## UCoAl4 (space group P-62m), uniaxial strain ∥ [0001]: +3%, transverse dimensions constant
r2SCAN meta-GGA results
remark: doubtful
total magnetic moment per atom: 0.38 μ_B/atom

## CoPt (space group P-3m1), keeping the CoNi lattice
PBEsol+SOC results
total magnetic moment per atom: 0.94 μ_B/atom
measured: unstrained CoPt (tetragonal, P4/mmm): saturation moment per atom 1.18 μB

## PtPd3Ni4 (space group I4/mmm), +1.5% (001) biaxial strain
r2SCAN meta-GGA results
total magnetic moment per atom: 0.60 μ_B/atom

## CaLa2RhO6 (space group R-3), -0.75% (0001) biaxial strain
OFR2 results
total magnetic moment per atom: 0.10 μ_B/atom

## Mn3S2Te (space group P63mc), on the lattice of Mg3S2Te
GAM results
total magnetic moment per atom: 2.50 μ_B/atom

## ScMn2 (space group Fd-3m), keeping the HoMn2 lattice
DFT (PBEsol) results
remark: doubtful
total magnetic moment per atom: 0.16 μ_B/atom

## LaCrO4 (lanthanum chromate(V)) (space group I41/a), ferromagnetic
TASK results
total magnetic moment per atom: 0.17 μ_B/atom

## Cr2Se2ClI (space group Pmm2)
HSE06 hybrid DFT results
total magnetic moment per atom: 1.00 μ_B/atom

## Fe2Ir3 (space group C2/m), spins 120° spiral
DFT-LDA results
total magnetic moment per atom: 0.00 μ_B/atom

## KTlMnSnI6 (space group R3), keeping the TlAgMnSnI6 lattice
r2SCAN meta-GGA results
total magnetic moment per atom: 0.50 μ_B/atom

## FePt3B4 (space group Pmm2)
r2SCAN meta-GGA results
total magnetic moment per atom: 0.21 μ_B/atom

## CrAu3 (space group P63/mmc), AFM ↑↓↑↓
r2SCAN meta-GGA results
total magnetic moment per atom: 0.00 μ_B/atom

## Mn2Li3Au3 (space group Pmmm)
HISS results
remark: not the ground state
total magnetic moment per atom: 1.19 μ_B/atom

## Fe2Co3PtNi2 (space group Cmmm)
HISS results
total magnetic moment per atom: 1.78 μ_B/atom

## FeCo4In5 (space group P4/mmm)
r2SCAN meta-GGA results
total magnetic moment per atom: 0.62 μ_B/atom

## Fe2P2O7 (space group C2/m), +1% uniaxial strain along [010]
PBE0 results
total magnetic moment per atom: 0.73 μ_B/atom

## RuCo2Ni (space group Cm), at p = 16 GPa
optPBE-vdW results
total magnetic moment per atom: 0.49 μ_B/atom

## TaCo2Ni (space group I-4m2), +4.5% shear strain between [100] and [001]
SOGGA results
total magnetic moment per atom: 0.40 μ_B/atom

## MnCo3Pt2Ni2 (space group P-4m2), at 16 GPa
DFT-LDA results
total magnetic moment per atom: 1.12 μ_B/atom

## Cs2FeF6 (space group P-3m1), ferromagnetic
AM05 results
total magnetic moment per atom: 0.44 μ_B/atom

## TaMnSe5 (space group P21/m)
HSE06 hybrid DFT results
remark: not the ground state
total magnetic moment per atom: 0.56 μ_B/atom

## Mn2CoSi (space group F-43m)
DFT-LDA results
remark: doubtful
total magnetic moment per atom: 0.75 μ_B/atom

## Ir3Fe (space group P63/mmc)
DFT (PBEsol) results
remark: not the ground state
total magnetic moment per atom: 0.63 μ_B/atom

## Rb2NaMnH6 (space group P-3m1)
PBEsol+SOC results
total magnetic moment per atom: 0.20 μ_B/atom